Relaxed structures from a DFT study of interstitial O near the interface of SiO2 on the polar faces of 4H-SiC (model 3)

They can include metastable forms and reference structures, such as a clean host or a free molecule. Learned potentials proposed many of the starting structures, and made any amorphous part.

A periodic cell (C91H8O63Si119), relaxed in HSE06:
281
Lattice="11.0972 0 0 -0.4268 11.089 0 -0.2774 0.1456 26.3739" pbc="T T T"
C 4.112 4.494 0.611
C 3.266 7.485 0.596
C 8.025 0.79 0.683
C 5.021 1.528 0.711
C 10.122 3.016 0.742
C 7.129 3.767 0.689
C 5.5 9.646 0.69
C 0.029 0.057 0.759
C 1.948 2.184 0.757
C 1.146 5.223 0.756
C 9.289 5.971 0.803
C 6.304 6.712 0.772
C 0.326 8.175 0.802
C 8.504 8.981 0.824
C 2.403 10.414 0.841
Si 3.705 2.753 1.246
Si 9.764 1.267 1.287
Si 6.73 2.03 1.319
Si 0.719 3.5 1.35
Si 8.842 4.247 1.334
Si 5.84 4.983 1.311
Si 2.858 5.741 1.273
Si 5.002 7.942 1.311
Si 4.179 10.887 1.291
Si -0.112 6.459 1.379
Si 8.021 7.207 1.359
Si 2.022 8.661 1.382
Si 10.221 9.448 1.417
Si 7.168 10.184 1.376
Si 1.617 0.546 1.631
C 9.722 1.28 3.208
C 6.72 2.025 3.206
C 3.714 2.765 3.171
C 0.74 3.502 3.24
C 8.848 4.241 3.225
C 5.85 4.983 3.2
C 2.878 5.733 3.184
C 8.009 7.219 3.241
C 5.001 7.944 3.206
C 7.159 10.165 3.246
C 4.16 10.891 3.204
C -0.104 6.463 3.261
C 2.033 8.669 3.267
C 10.17 9.429 3.292
C 1.607 0.547 3.42
Si 8.432 2.513 3.842
Si 5.428 3.259 3.824
Si 2.451 4.006 3.835
Si 7.568 5.478 3.843
Si 4.575 6.218 3.837
Si 6.294 0.301 3.85
Si 3.337 1.052 3.89
Si 0.304 1.797 3.913
Si 10.558 4.74 3.868
Si 1.605 6.947 3.877
Si 9.72 7.699 3.886
Si 6.715 8.435 3.853
Si 3.736 9.173 3.866
Si 8.873 10.656 3.877
Si 0.761 9.889 3.951
C 6.294 0.299 5.741
C 8.43 2.517 5.739
C 5.434 3.261 5.721
C 2.456 4.006 5.738
C 7.57 5.479 5.738
C 4.579 6.221 5.733
C 6.715 8.432 5.743
C 3.322 1.052 5.774
C 0.314 1.794 5.79
C 10.567 4.744 5.76
C 1.607 6.955 5.769
C 9.716 7.698 5.775
C 3.734 9.179 5.759
C 0.756 9.906 5.822
C 8.864 10.652 5.766
Si 6.715 2.028 6.349
Si 1.605 0.559 6.407
Si 9.707 1.29 6.385
Si 3.734 2.78 6.373
Si 0.753 3.519 6.391
Si 8.858 4.248 6.359
Si 5.858 4.988 6.352
Si 2.882 5.725 6.384
Si -0.099 6.468 6.395
Si 8.003 7.204 6.368
Si 5.008 7.941 6.371
Si 2.036 8.675 6.413
Si 10.138 9.419 6.414
Si 7.151 10.153 6.367
Si 4.165 10.901 6.382
C 6.711 2.028 8.229
C 8.868 4.254 8.239
C 5.854 4.99 8.238
C 8.01 7.207 8.248
C 7.152 10.147 8.249
C 1.598 0.562 8.299
C 9.711 1.287 8.258
C 3.724 2.779 8.254
C 0.758 3.519 8.28
C 2.878 5.73 8.277
C -0.091 6.478 8.285
C 5.006 7.941 8.257
C 2.031 8.683 8.301
C 10.141 9.424 8.302
C 4.155 10.902 8.261
Si 7.999 0.791 8.85
Si 7.152 3.761 8.832
Si 10.983 0.063 8.928
Si 4.994 1.546 8.872
Si 2.033 2.288 8.927
Si 10.143 3.011 8.877
Si 4.146 4.491 8.898
Si 1.176 5.239 8.928
Si 9.297 5.986 8.882
Si 6.304 6.718 8.862
Si 3.304 7.448 8.923
Si 0.326 8.201 8.947
Si 8.437 8.921 8.914
Si 5.44 9.67 8.873
Si 2.452 10.413 8.916
C 7.987 0.784 10.713
C 7.16 3.767 10.692
C 6.314 6.724 10.735
C 5.438 9.674 10.749
C 10.971 0.071 10.835
C 4.98 1.549 10.755
C 2.035 2.29 10.837
C 10.147 3 10.755
C 4.135 4.487 10.795
C 1.173 5.236 10.837
C 9.318 5.993 10.764
C 3.301 7.453 10.831
C 8.445 8.913 10.822
C 2.447 10.425 10.808
C 0.334 8.216 10.865
Si 6.71 2.038 11.268
Si 8.881 4.258 11.308
Si 5.869 4.993 11.296
Si 1.589 0.566 11.446
Si 9.647 1.299 11.403
Si 0.736 3.504 11.442
Si 8.019 7.166 11.427
Si 5.034 7.947 11.365
Si 7.149 10.157 11.366
Si 4.165 10.907 11.384
Si 3.741 2.776 11.492
Si 2.874 5.723 11.476
Si -0.086 6.484 11.471
Si 2.047 8.719 11.485
Si 10.137 9.442 11.503
C 6.695 2.031 13.075
C 8.922 4.274 13.13
C 5.856 5.004 13.108
C 5.087 7.969 13.223
C 7.143 10.149 13.233
C 1.571 0.603 13.337
C 9.558 1.299 13.305
C 0.672 3.456 13.334
C 4.197 10.895 13.27
C 2.958 5.989 13.398
C -0.043 6.497 13.388
C 8.028 7.122 13.35
C 2.076 8.815 13.405
C 3.776 2.731 13.484
C 10.137 9.466 13.454
Si 6.326 0.365 13.756
Si 8.266 2.674 13.834
Si 4.74 6.268 13.828
Si 6.775 8.41 13.819
Si 3.345 0.97 13.944
Si 0.15 1.749 13.852
Si 5.629 3.325 13.894
Si 10.535 4.763 13.908
Si 7.54 5.275 13.867
Si 3.872 9.188 13.948
Si 1.635 7.138 14.035
Si 9.713 7.687 14.005
Si 0.776 10.005 14.043
Si 8.763 10.675 13.973
Si 2.277 3.547 14.263
O 2.592 5.1 14.483
C 7.159 3.745 15.088
O 6.455 0.593 15.37
O 4.989 6.052 15.429
O 6.743 8.326 15.442
O -0.132 1.704 15.458
O 10.234 4.793 15.532
H 9.687 7.663 15.486
O 3.339 0.748 15.569
O 4.244 9.134 15.577
O 8.448 10.691 15.605
O 1.679 7.303 15.68
O 0.957 10.138 15.693
O 1.947 3.149 15.821
H 7.178 3.739 16.172
Si 7.115 11.13 16.432
Si 5.579 8.774 16.472
Si 0.771 2.349 16.619
Si 1.901 11.111 16.606
Si 4.781 6.094 17.021
Si 10.547 4.798 17.114
Si 1.864 6.724 17.18
O 6.297 9.992 17.261
O 1.434 1.127 17.413
O 3.241 5.94 17.376
O 7.935 1.214 17.451
O -0.17 3.277 17.544
O 0.743 5.644 17.465
O 5.292 7.562 17.5
O 5.527 4.878 17.762
O 2.74 10.446 17.801
O 9.401 5.512 18.012
O 1.781 7.775 18.407
Si 7.618 1.672 18.946
O 7.037 3.178 18.98
Si 5.724 4.102 19.164
Si 2.597 10.498 19.413
Si 9.636 6.253 19.452
O 10.511 7.629 19.452
O 4.469 3.165 19.581
O 6.553 0.678 19.668
Si 0.92 8.183 19.722
O 9.004 1.617 19.781
O 1.181 9.791 19.831
O 3.849 9.596 19.922
O 3.081 0.921 20.016
O 8.172 6.648 19.982
O 5.972 5.207 20.314
O 10.41 5.155 20.372
O 5.896 7.854 20.531
Si 3.853 2.171 20.716
Si 6.779 6.526 20.777
Si 4.794 8.923 21.045
O 1.38 7.6 21.172
Si 6.288 0.598 21.275
Si 9.057 1.679 21.389
O 5.029 1.536 21.631
O 2.935 3.045 21.714
O 5.599 10.159 21.735
O 9.441 3.164 21.845
Si 10.373 4.474 21.834
O 10.111 0.633 22.009
O 7.6 1.241 21.97
O 2.818 5.691 22.1
O 3.828 8.127 22.055
O 7.133 6.331 22.348
Si 2.488 7.266 22.304
O 0.721 4.13 22.433
Si 2.322 4.239 22.61
O 9.666 5.533 22.808
O 8.756 9.622 23.282
Si 8.266 5.971 23.43
Si 9.495 11.052 23.459
O 2.028 7.592 23.861
O -0.134 11.045 24.13
O 2.732 4.164 24.191
O 8.651 7.263 24.298
Si 8.061 8.729 24.437
O 9.011 0.817 24.472
O 7.776 4.897 24.504
O 6.455 8.626 24.54
O 5.287 4.138 24.624
O 7.133 2.425 24.682
O 3.964 9.103 24.702
O 5.947 11.103 24.688
O 4.07 6.396 24.773
Si 3.916 4.813 25.113
Si 3.169 7.726 25.06
Si 7.582 0.988 25.205
Si 6.761 3.876 25.21
Si 5.383 9.672 25.21
Si 0.815 0.402 25.58
O 1.356 1.972 25.732
O 8.546 9.405 25.813
O 1.736 10.561 25.808
H 4.751 1.657 25.987
H 9.879 3.186 26.019
H 0.812 5.361 26.032
H 9.041 6.135 26.088
H 6.046 6.86 26.051
H 0.047 8.332 26.08

A periodic cell (C91H8O63Si119, charge +1, net moment 1 μB), relaxed in HSE06:
281
Lattice="11.0972 0 0 -0.4268 11.089 0 -0.2774 0.1456 26.3739" pbc="T T T"
C 4.116 4.501 0.604
C 3.265 7.502 0.588
C 8.023 0.787 0.678
C 5.03 1.535 0.7
C 1.974 2.145 0.72
C 10.126 3.005 0.737
C 7.134 3.768 0.682
C 1.156 5.205 0.747
C 5.501 9.648 0.684
C 0.016 0.047 0.754
C 9.291 5.967 0.794
C 6.303 6.712 0.764
C 0.324 8.173 0.788
C 8.498 8.975 0.811
C 2.413 10.455 0.8
Si 3.728 2.766 1.248
Si 9.741 1.266 1.296
Si 6.738 2.035 1.318
Si 8.838 4.248 1.335
Si 5.845 4.986 1.31
Si 2.863 5.744 1.277
Si 5.006 7.945 1.311
Si 4.206 10.896 1.295
Si 0.698 3.502 1.369
Si -0.117 6.449 1.379
Si 8.018 7.203 1.355
Si 2.005 8.645 1.387
Si 10.201 9.431 1.421
Si 7.168 10.182 1.375
Si 1.564 0.531 1.655
C 9.721 1.276 3.206
C 6.72 2.025 3.201
C 3.711 2.764 3.162
C 0.743 3.494 3.236
C 8.85 4.238 3.221
C 5.851 4.983 3.195
C 2.878 5.736 3.179
C 8.009 7.217 3.234
C 5 7.944 3.2
C 7.158 10.164 3.242
C 4.159 10.894 3.196
C -0.102 6.461 3.253
C 2.031 8.68 3.255
C 10.167 9.426 3.286
C 1.601 0.545 3.423
Si 8.428 2.513 3.848
Si 5.431 3.26 3.826
Si 2.455 4.008 3.84
Si 7.567 5.477 3.846
Si 4.578 6.219 3.84
Si 6.296 0.302 3.853
Si 3.34 1.054 3.892
Si 0.293 1.796 3.927
Si 10.554 4.741 3.873
Si 1.604 6.946 3.879
Si 9.715 7.694 3.89
Si 6.715 8.433 3.855
Si 3.74 9.174 3.868
Si 8.867 10.652 3.883
Si 0.752 9.883 3.963
C 6.293 0.298 5.737
C 8.43 2.515 5.736
C 5.433 3.26 5.717
C 2.455 4.006 5.734
C 7.571 5.477 5.734
C 4.579 6.221 5.729
C 6.715 8.431 5.74
C 3.321 1.052 5.768
C 0.313 1.793 5.792
C 10.569 4.743 5.756
C 1.607 6.958 5.763
C 9.715 7.697 5.771
C 3.732 9.179 5.753
C 0.754 9.905 5.822
C 8.864 10.651 5.764
Si 1.605 0.559 6.414
Si 9.705 1.288 6.392
Si 6.714 2.027 6.353
Si 3.734 2.779 6.377
Si 0.753 3.52 6.398
Si 8.857 4.247 6.364
Si 5.858 4.987 6.355
Si 2.883 5.726 6.387
Si -0.098 6.469 6.399
Si 8.001 7.203 6.372
Si 5.008 7.941 6.374
Si 2.037 8.675 6.419
Si 10.136 9.417 6.421
Si 7.149 10.152 6.371
Si 4.164 10.901 6.386
C 6.711 2.027 8.226
C 8.869 4.254 8.236
C 5.854 4.99 8.234
C 8.01 7.207 8.246
C 7.152 10.147 8.247
C 1.598 0.561 8.298
C 9.71 1.286 8.258
C 3.724 2.778 8.251
C 0.758 3.518 8.278
C 2.877 5.73 8.274
C -0.09 6.478 8.282
C 5.005 7.941 8.254
C 2.031 8.683 8.299
C 10.14 9.423 8.301
C 4.154 10.902 8.258
Si 7.152 3.761 8.835
Si 10.982 0.062 8.933
Si 7.998 0.79 8.854
Si 4.994 1.545 8.875
Si 2.034 2.288 8.931
Si 10.143 3.01 8.882
Si 4.145 4.49 8.9
Si 1.176 5.239 8.932
Si 9.296 5.985 8.885
Si 6.304 6.718 8.864
Si 3.304 7.448 8.927
Si 8.436 8.92 8.918
Si 5.439 9.67 8.876
Si 2.452 10.412 8.92
Si 0.326 8.2 8.952
C 7.987 0.784 10.713
C 7.16 3.767 10.691
C 6.313 6.724 10.733
C 5.437 9.673 10.748
C 10.971 0.07 10.834
C 4.98 1.549 10.753
C 2.035 2.29 10.836
C 10.146 3 10.755
C 4.135 4.487 10.792
C 1.173 5.235 10.835
C 9.318 5.993 10.763
C 3.301 7.453 10.829
C 8.445 8.913 10.821
C 2.447 10.424 10.807
C 0.334 8.216 10.863
Si 6.709 2.037 11.271
Si 8.881 4.258 11.311
Si 5.869 4.993 11.298
Si 1.589 0.566 11.449
Si 9.647 1.299 11.407
Si 0.736 3.504 11.446
Si 8.019 7.166 11.43
Si 5.033 7.947 11.368
Si 7.148 10.157 11.369
Si 4.165 10.906 11.387
Si 3.741 2.776 11.496
Si 2.874 5.722 11.479
Si -0.086 6.484 11.474
Si 2.047 8.718 11.488
Si 10.137 9.441 11.507
C 6.695 2.031 13.075
C 8.921 4.274 13.131
C 5.856 5.004 13.107
C 5.087 7.969 13.223
C 7.142 10.148 13.233
C 1.57 0.603 13.337
C 9.558 1.299 13.306
C 0.672 3.455 13.334
C 4.197 10.895 13.27
C 2.957 5.988 13.397
C -0.044 6.497 13.387
C 8.028 7.122 13.351
C 2.076 8.814 13.405
C 3.776 2.732 13.484
C 10.137 9.465 13.454
Si 6.326 0.365 13.758
Si 8.266 2.674 13.836
Si 4.74 6.268 13.829
Si 6.774 8.409 13.821
Si 3.345 0.97 13.946
Si 0.149 1.749 13.855
Si 5.629 3.325 13.896
Si 10.535 4.762 13.909
Si 7.54 5.275 13.868
Si 3.871 9.188 13.95
Si 1.635 7.137 14.036
Si 9.713 7.687 14.007
Si 0.776 10.005 14.046
Si 8.763 10.674 13.975
Si 2.277 3.548 14.265
O 2.589 5.102 14.481
C 7.159 3.745 15.088
O 6.456 0.593 15.37
O 4.989 6.05 15.429
O 6.741 8.325 15.443
O -0.133 1.705 15.459
O 10.233 4.793 15.531
H 9.687 7.663 15.487
O 3.34 0.749 15.569
O 4.243 9.134 15.577
O 8.448 10.688 15.604
O 1.678 7.303 15.679
O 0.958 10.139 15.693
O 1.947 3.149 15.821
H 7.177 3.74 16.172
Si 7.116 11.128 16.432
Si 5.577 8.773 16.474
Si 0.772 2.35 16.621
Si 1.901 11.113 16.607
Si 4.778 6.094 17.021
Si 10.546 4.799 17.114
Si 1.863 6.724 17.179
O 6.296 9.992 17.262
O 1.435 1.127 17.414
O 7.937 1.214 17.449
O 3.238 5.935 17.374
O -0.169 3.279 17.546
O 0.735 5.652 17.469
O 5.287 7.562 17.501
O 5.527 4.879 17.763
O 2.741 10.448 17.802
O 9.397 5.507 18.013
O 1.786 7.778 18.406
Si 7.619 1.674 18.94
O 7.036 3.177 18.981
Si 5.724 4.103 19.163
Si 9.636 6.255 19.447
O 10.511 7.631 19.449
Si 2.597 10.499 19.413
O 4.469 3.167 19.585
O 6.561 0.676 19.67
Si 0.919 8.186 19.714
O 9.006 1.623 19.778
O 1.181 9.792 19.834
O 3.848 9.597 19.926
O 3.084 0.92 20.025
O 8.175 6.651 19.986
O 5.974 5.205 20.317
O 10.411 5.16 20.374
O 5.894 7.854 20.535
Si 3.86 2.17 20.717
Si 6.779 6.526 20.771
Si 4.795 8.925 21.044
O 1.378 7.599 21.168
Si 6.294 0.596 21.274
Si 9.059 1.685 21.38
O 5.04 1.539 21.634
O 2.944 3.041 21.726
O 5.599 10.159 21.741
Si 10.374 4.476 21.83
O 9.443 3.165 21.852
O 10.123 0.642 22.006
O 7.613 1.228 21.976
O 2.823 5.693 22.108
O 3.829 8.132 22.064
O 7.134 6.335 22.347
Si 2.488 7.269 22.291
O 0.722 4.128 22.436
Si 2.322 4.239 22.602
O 9.674 5.529 22.817
O 8.742 9.623 23.272
Si 8.269 5.973 23.421
Si 9.483 11.048 23.438
O 2.029 7.593 23.859
O -0.14 11.021 24.128
O 2.725 4.167 24.196
O 8.653 7.264 24.299
Si 8.055 8.725 24.427
O 9.03 0.812 24.484
O 7.775 4.909 24.509
O 6.449 8.623 24.542
O 5.286 4.127 24.625
O 7.152 2.43 24.679
O 3.953 9.119 24.708
O 5.952 11.108 24.686
O 4.081 6.4 24.778
Si 3.175 7.726 25.041
Si 3.919 4.814 25.1
Si 7.589 0.99 25.196
Si 6.766 3.879 25.2
Si 5.383 9.678 25.2
Si 0.76 0.391 25.576
O 1.396 1.951 25.747
O 8.546 9.404 25.805
O 1.765 10.644 25.822
H 4.763 1.663 25.976
H 9.877 3.182 26.014
H 0.82 5.34 26.024
H 6.045 6.861 26.044
H 9.039 6.131 26.079
H 0.037 8.321 26.065
